When the point defect Fe_Si in sinoite (disilicon dinitride oxide) (charge +1, spin 3/2, about C1 symmetry, nucleus: Fe with 1 O at 1.74 Å and 3 N at 1.79 to 1.80 Å, part of the defect and with the most spin) is calculated with HSE06 (remark: transition-metal guests' couplings missed their lab check; the ground state is unsure; the orbital term is left out, and may be large), the principal ⁵⁷Fe hyperfine value (smallest in size) is -10.7 MHz, the principal ⁵⁷Fe hyperfine value (middle in size) is -12.7 MHz, the principal ⁵⁷Fe hyperfine value (largest in size) is -17.3 MHz and the core-polarization part of the isotropic ⁵⁷Fe hyperfine coupling is -32.9 MHz.
We ran HSE06 on the point defect Fe_Ga in gallium nitride (charge -1, spin 2, about Cs symmetry, nucleus: Fe with 4 N at 2.03 to 2.06 Å, part of the defect and with the most spin) (remark: transition-metal guests' couplings missed their lab check; the orbital term is left out, and may be large) and found that its principal ⁵⁷Fe hyperfine value (smallest in size) is -2.84 MHz, its principal ⁵⁷Fe hyperfine value (middle in size) is -20.1 MHz, its principal ⁵⁷Fe hyperfine value (largest in size) is -20.1 MHz and its core-polarization part of the isotropic ⁵⁷Fe hyperfine coupling is -29.5 MHz.
We ran HSE06 on the point defect Fe_Ti in rutile titanium dioxide (space group P4_2/mnm, tetragonal) (charge -2, spin 2, about D2h symmetry, nucleus: Fe with 6 O at 2.04 to 2.10 Å, part of the defect and with the most spin) (remark: transition-metal guests' couplings missed their lab check; the orbital term is left out, and may be large) and found that its principal ⁵⁷Fe hyperfine value (smallest in size) is -11.6 MHz, its principal ⁵⁷Fe hyperfine value (middle in size) is -25.0 MHz, its principal ⁵⁷Fe hyperfine value (largest in size) is -29.7 MHz and its core-polarization part of the isotropic ⁵⁷Fe hyperfine coupling is -31.5 MHz.
When the point defect Fe_i in sapphire (alumina) (charge 0, spin 1, about S6 symmetry, nucleus: Fe with 2 Al at 2.13 Å and 6 O at 2.13 Å, part of the defect and with the most spin) is calculated with HSE06 (remark: transition-metal guests' couplings missed their lab check; the orbital term is left out, and may be large), the principal ⁵⁷Fe hyperfine value (smallest in size) is -28.1 MHz, the principal ⁵⁷Fe hyperfine value (middle in size) is -28.1 MHz, the principal ⁵⁷Fe hyperfine value (largest in size) is -39.5 MHz and the core-polarization part of the isotropic ⁵⁷Fe hyperfine coupling is -30.7 MHz.